| Formula | Symmetry | Theory | Result |
|---|---|---|---|
| tetragonal MgCdBe₂Se₄ | I4̄2m | r2SCAN+rVV10 | formation energy -0.94 eV/atom |
| hexagonal Zn₄InGaO₇ | P6₃/mmc | r2SCAN, harmonic | one-dimensional root-mean-square displacement of indium at 298 K from r2SCAN 0.069 Å |
| orthorhombic TaPt | Pmma | r2SCAN, from the Fermi surface | average plasma frequency 5.03 eV |
| rhombohedral In₃Te₄ | R3̄m | r2SCAN+rVV10 | G 17 GPa; elastic modulus 43 GPa |
| 4H-SiC | - | r2SCAN meta-GGA | highest principal lattice thermal conductivity (LTC) at 300 K from an r2SCAN phonon BTE calculation 429.34 W/(m·K) |
| SrGaTaO5 | C2/c | r2SCANh | calculated band gap Eg 5.08 eV |
| tetragonal CaSc₂Au₃ | P4/mmm | r2SCAN meta-GGA | K0 89 GPa |
| Cu2SiSe3 | Cc | r2SCANh | high-frequency dielectric constant ε∞ 8.55; frequency of the softest optical mode at the Brillouin-zone center 53 1/cm; maximum zone-center phonon frequency with LO-TO splitting 462 1/cm |